DFT results

Li2SrGeSe4 [I-42m], at 2 GPa | SCAN | theoretical band gap Eg 1.6 eV
Hf2CSb [P63/mmc] | WC | theoretical band gap Eg 0.0 eV
Zr₈V₃CrIr₄ [Pm3̄m] | PBEsol+DMFT | theoretical band gap Eg 0.0 eV
Ta₂Mn₃Al [Cmmm], -1.2% biaxial strain in the (001) plane | PBEsol+DMFT | theoretical band gap Eg 0.0 eV
HfTiGe [P4/nmm], on the lattice of HfTiSi | HSE | theoretical band gap Eg 0.0 eV
Sr₃RuFe₂O₉ [P3̄m1], +0.5% biaxial strain in the (11-20) plane | HSE | theoretical band gap Eg 0.0 eV
C₆H₁₂N₂S₄ [P1̄], at 4 GPa | r²SCAN+D3(BJ) | theoretical band gap Eg 0.3 eV
rhombohedral ErOF | HSE06+D3(BJ) | theoretical band gap Eg 6.0 eV
Mg₂MnWO₆ [P2₁/c] | HSE | theoretical band gap Eg 1.5 eV
alpha-As₂Te₃, +1% uniaxial strain along [001] | MVS | theoretical band gap Eg 0.8 eV [experimental value: unstrained As2Te3 (C2/m): band gap = 1.0 eV (298 K)]
BaLi4Sb2 [C2/m], on the lattice of BaIn4Sb2 | r²SCAN (remark: doubtful: so small a gap may close between the k-points) | theoretical band gap Eg 0.0 eV
Fe₅CoNi [Cm] | GAM | theoretical band gap Eg 0.0 eV
NaCl-type InP, -1.5% biaxial strain in the (001) plane | DFT-LDA | theoretical band gap Eg 0.0 eV [experimental value: unstrained InP (phase not stated): band gap = 1.34 eV (ion-implanted)]
KNaCu₂TeSe [P3̄m1], +3.6% shear strain between [11-20] and [1-100] | r²SCAN (remark: doubtful: the gap is so narrow that the bands may be crossed or inverted) | theoretical band gap Eg 0.0 eV
KFeO₃ [Pm3̄m], spins up-up-down | PBEsol+SOC | theoretical band gap Eg 0.0 eV
MgLa₂CoCu [P4/mmm], on the lattice of MgLa2CoAg | HSE | theoretical band gap Eg 0.0 eV
CoPtAl₂ [P1] | HSE | theoretical band gap Eg 0.0 eV
B2 YP | HSE | theoretical band gap Eg 0.0 eV [experimental value: YP (Fm-3m): band gap = 1.0 eV]
Pt₅Ag₃ [Amm2], -1% biaxial strain in the (001) plane | HSE | theoretical band gap Eg 0.0 eV
MnAu₉Co₂ [P4/mmm] | GGA-PBEsol | theoretical band gap Eg 0.0 eV
Cs₂PdTe₂ [Immm] | DD-r²SCANH | theoretical band gap Eg 1.5 eV
BaLi₂GeS₄ [P4̄2c] | HSE | theoretical band gap Eg 2.3 eV [experimental value: BaLi2GeS4 (tetragonal, I-42m): band gap = 3.66 eV]
SrAg2Si2 [I4/mmm], +2% biaxial strain in the (001) plane, other dimensions held | DFT-LDA | theoretical band gap Eg 0.0 eV
Tl₂PdF₃Br [Amm2] | B3PW91 | theoretical band gap Eg 3.2 eV